1. non-crystalline Na₂Si₂O₅, reaction Na-O + NH3 → Na-NH2 + H-O of one molecule with one Na-O bond, at one 2.28 Å bond picked as typical, with the attacked Na bonded to 5 O, and the leaving O to 1 Si and 3 Na at angles of 86°, 99° and 134° to the bond: r²SCAN+rVV10 (remark: this method missed its lab check on reaction energies; a learned potential made the glass; other bonds change too; the search is unsure in glasses with a metal; includes a lasting rearrangement of the glass) reaction free energy (25 °C, 1 bar of each gas) 1.94 eV, reaction free energy (400 °C, 1 bar of each gas) 2.54 eV, reaction free energy (900 °C, 1 bar of each gas) 3.27 eV
2. hydroxylated Al₂O₃(0001) of the α phase, with 15.3 bridging OH groups per nm², reaction O-H* + O-Al(iBu)2* → (O)2Al(iBu)* + isobutane (later ligand exchange; following O-H* + Al(iBu)3 → O-Al(iBu)2* + isobutane; the grafted Al is bonded to one O and one OH of the surface), 1.37 nm² cell: RPBE//r²SCAN+rVV10 (remark: not checked against measurements) reaction energy to the separated products -0.78 eV, ΔE (reaction, separated products, best site found) -2.33 eV, reaction energy excluding product desorption -0.61 eV, desorption energy of the gaseous byproduct -0.18 eV
3. 4H-SiC(0001) surface with each topmost Si atom capped by one H atom, surface Si atom (bonded to 3 C, and to F of the adsorbate; 0.1 Å below the adsorbate-free surface's top heavy atom) beside reacted F2 (split into F (on Si) and HF (with H from the slab, with no bond to the surface)), coverage 1.02 per nm²: r²SCAN on r²SCAN+rVV10 geometries (remark: other products may be lower) Si Bader charge (ground state) 2.90 e, Bader charge of Si with the core hole (hole charge included) 2.13 e
4. β-Si3N4(0001) with 6.0 NH2 and 6.0 NH per nm², band of the skeletal bend at CH bonded to two C (the 2nd highest in wavenumber of 3 such; one mode per cell) at the reacting site after the step N-H* + SiPh(OMe)3 → N-SiPh(OMe)2* + MeOH, 1.5 nm² cell: r²SCAN+rVV10 (remark: not checked against measurements; the product may have lower forms) IR band intensity per simulation cell (electric field along the surface normal) 0.1 km/mol
5. dissociation of adsorbed CH₃OH into adsorbed CH₂OH and H on CO-precovered Ir(211) (9.1 CO per nm²), 1.09 nm² cell: harmonic transition-state theory on rev-vdW-DF2 (remark: this method missed its lab check on clean surfaces' barriers) base-10 logarithm of the forward reaction rate constant in s⁻¹ at 200 °C 3.7, base-10 logarithm of the forward reaction rate constant in s⁻¹ at 300 °C 5.2, base-10 logarithm of the forward reaction rate constant in s⁻¹ at 400 °C 6.3, log₁₀ of the reaction probability per gas-surface collision at 300 °C, without blocking by the layer -6.3
6. pristine bixbyite In₂O₃(111) surface, ligand transfer O* + MoF6 → O-MoF5* + F*, which hands F to a top In atom (originally bonded to 5 O), 1.78 nm² cell: HSE06-D3(BJ)//r²SCAN+rVV10 (remark: not checked against measurements) adsorption energy before reaction (negative if bound) -1.84 eV
7. amorphous HfO₂ with 6.7 F atoms/nm², F atom (bonded to Cl; F-Cl 1.65 Å) of intact adsorbed ClF3, coverage 0.84 per nm²: r²SCAN ΔSCF on r²SCAN+rVV10 geometries (remark: its lab check passed, but had no case like this; one small patch, and a learned potential made the glass; the surface is metastable, as it has a lower form; partly dissociated, with a bond stretched by over 18%; at best metastable, as a reacted form is lower; less sure, as electrons probably drifted into a level that the hole pulls down) F 1s core-level binding energy (CLBE, from the surface's pre-adsorption vacuum level, aligned to one measured peak) 691.50 eV
8. non-polar orthorhombic Hf₀.₅Zr₀.₅O₂ (space group Pbcn) co-doped with 6.25 cat.% Mg and 6.25 cat.% W, stress-free, one quasi-random Hf14Zr14Mg2W2O64 cell: r²SCAN+rVV10 W effective coordination number 5.6, mean interatomic distance from W to its bonded neighbors 1.908 Å, O effective coordination number 2.8, mean interatomic distance from O to its bonded neighbors 2.064 Å